Computed values

AlInBeTe4 [I-4]; DFT-r2SCAN; ε_elec from r2SCAN: 7.83
FeMn2O5 [Cmcm]; r²SCAN+rVV10 (remark: without scattering by electrons or spins; metallic, and in good metals electrons carry most of the heat; the lattice part leaves out scattering by electrons, so may be too high); r2SCAN-BTE κl ∥ a at 300 K: 3.84 W/(m K); BTE-calculated b-direction phonon thermal conductivity κph at 300 K in r2SCAN: 3.03 W/(m K); lattice thermal conductivity along [001] at 300 K obtained by solving the BTE with r2SCAN force constants: 5.21 W/(m K); mean κ_lat at 300 K with no phonon–isotope scattering (r2SCAN phonon BTE): 4.03 W/(m K); phonon thermal conductivity κph in the direction where it is highest, from the Boltzmann equation with r2SCAN at 300 K: 5.21 W/(m K)
ZnMg2S3 [Cmc2_1], temperature: 300; r²SCAN+rVV10; phonon thermal conductivity κph in the direction where it is highest, from the Boltzmann equation with r2SCAN at 300 K: 15.63 W/(m K); mean κ_lat at 300 K with no phonon–isotope scattering (r2SCAN phonon BTE): 14.37 W/(m K); four-phonon (4ph) share of scattering among the phonons responsible for heat transport at 300 K from the Peierls–Boltzmann equation in r2SCAN: 10.0 %; phonon mean-free-path at a normalised accumulated thermal conductivity of 0.5 at 300 K (Peierls–Boltzmann equation, r²SCAN): 97.7 nm; r2SCAN-BTE κl ∥ a at 300 K: 12.42 W/(m K); BTE-calculated b-direction phonon thermal conductivity κph at 300 K in r2SCAN: 13.38 W/(m K)
Ga2Sr3O6 [I4/mmm]; DFT-HSE06; calculated minimum direct energy gap: 3.59 eV; calculated Eg^SOC: 2.86 eV; D_calc: 5.54 g/cc; E_hull (compound itself excluded from the hull): 40 meV atom⁻¹
SnPb3Te4 [R-3m]; DFT-HSE06; calculated electronic band gap: 0.89 eV
BeZn4S5 [I-4m2], (101) face; DFT-r2SCAN; γ_surf: 0.66 J m⁻²
HgAlSbTe [R3m]; r²SCAN+rVV10; formation energy: -0.22 eV atom⁻¹
RbCdGeAs2 [P-1]; r²SCAN+rVV10; shear modulus G: 18 GPa; tensile modulus: 46 GPa
BeCd3Te4 [I-42m]; TASK; excess of the minimum direct energy gap over Eg (DFT, TASK functional): 0.00 eV
Ga2Ag2Se3S [C2]; r²SCANh, of the electrons alone, at long wavelengths; birefringence: 0.063; RI: 2.583
SbS2 [P2_1]; strained cells' levels (r²SCAN, without spin-orbit coupling); hole deformation potential: 1.8 eV
chalcopyrite GaCuTe2 [I-42d], gap: HSE06, wavelength: 420, period: 116, width: 35, height: 172; Meep, on r²SCAN with the gap of HSE06; polarization contrast ratio of the wire grid at a wavelength of 420 nm: 22.4 dB; WGP transmittance T at λ = 420 nm: 68 %
Zn3Co2Tb3 [Cmcm], double counting: fixed, bands: r2scan, kelvin: 600, wavelength: 5000; r²SCAN+DMFT at 600 K with a fixed double counting (remark: 4f levels left out); calculated paramagnetic-state gap in the dynamical mean-field theory calculation of optical properties: 0.0 eV; R(5000 nm) from DMFT: 86 %; absorption coefficient at a wavelength of 5000 nm from dynamical mean-field theory: 30.3 per μm; optical spectral weight ratio SW_DMFT/SW_band (0.5 eV cutoff): 95 %; α_sol (flat surface, DMFT): 36.5 %; light transmittance τv (metal film, thickness 10 nm, DMFT): 22 %
V2O5 [C2/m]; r²SCAN+D4; formation energy: -2.50 eV atom⁻¹ [expt.: V2O5 (Pmmn): formation enthalpy -373 kcal/mol, or -2.31 eV/atom (298 K)]
CuZn2GaTe4 [I-42m]; DFT-HSE06; κph at 300 K along the most thermally conductive direction, from the BTE at the HSE06 level: 10.98 W/(m K)
CuIr [P4/nmm]; DFT-r2SCAN; formation energy: 0.06 eV atom⁻¹